Calculated properties

Task: estimate the r2SCAN+rVV10 result for GeNb2O7 in No. 14.
Answer: net magnetic moment 0.0 μB per atom

Task: estimate the r2SCAN+U result for Fe8Ti3O16 in No. 122.
Answer: net magnetic moment 0.0 μB per atom

Q: What does r2SCAN give for Ti11Mn8SnH8 in No. 12?
A: The net magnetic moment is 0.4 μB per atom.

Task: estimate the r2SCAN+rVV10 result for Rb10MoAs14O2S2I2 in No. 1.
Answer: net magnetic moment 0.0 μB per atom

Q: What does r2SCAN give for ordered Ba0.4Sr0.6O in No. 12?
A: The net magnetic moment is 0.0 μB per atom.

Task: estimate the HSE06+D3 result for Cu2CoSe3 in No. 9 (remark: the magnetic order is undecided).
Answer: net magnetic moment 0.2 μB per atom

Q: What does r2SCAN+U give for Li2Mn3GeO6 in No. 162?
A: The net magnetic moment is 0.0 μB per atom.

Q: What does r2SCAN+U give for CeTm2O4 in No. 139 (remark: 4f moments left out; the magnetic order is undecided)?
A: The net magnetic moment is 0.2 μB per atom.

Q: What does r2SCAN+rVV10 give for half-Heusler YPtBi?
A: The net magnetic moment is 0.0 μB per atom.

Q: What does r2SCAN give for CsGe in No. 142?
A: The net magnetic moment is 0.0 μB per atom.

Task: estimate the r2SCAN result for Zn3RuO5 in No. 62.
Answer: net magnetic moment 0.0 μB per atom

Q: What does r2SCAN give for Y3CuTe5 in No. 8?
A: The net magnetic moment is 0.0 μB per atom.

Task: estimate the r2SCAN+rVV10 result for Ag5SbPON in No. 51.
Answer: net magnetic moment 0.0 μB per atom

Task: estimate the r2SCAN+U result for MnScTiO5 in No. 14.
Answer: net magnetic moment 0.5 μB per atom

Q: What does r2SCAN give for K4MoO4 in No. 114?
A: The net magnetic moment is 0.0 μB per atom.

Q: What does r2SCAN give for Mn2ZrO6 in P42/mnm?
A: The net magnetic moment is 0.0 μB per atom.

Task: estimate the r2SCAN result for NaCoH4 in No. 74.
Answer: net magnetic moment 0.0 μB per atom

Task: estimate the r2SCAN+rVV10 result for BiScO2 in No. 148.
Answer: net magnetic moment 0.0 μB per atom

Q: What does r2SCAN give for TlAgF4 in No. 166?
A: The net magnetic moment is 0.0 μB per atom.

Q: What does r2SCAN give for K2Se2O7 in C2?
A: The net magnetic moment is 0.0 μB per atom.

Q: What does r2SCANh give for Li2B3O4N in Cmc21?
A: The net magnetic moment is 0.0 μB per atom.

Task: estimate the r2SCAN result for Ca2Os2O7 in Imm2.
Answer: net magnetic moment 0.0 μB per atom

Q: What does r2SCAN give for Mn2ZnC in No. 129?
A: The net magnetic moment is 0.0 μB per atom.

Q: What does r2SCAN+rVV10 give for Ba4CuN3 in No. 10?
A: The net magnetic moment is 0.0 μB per atom.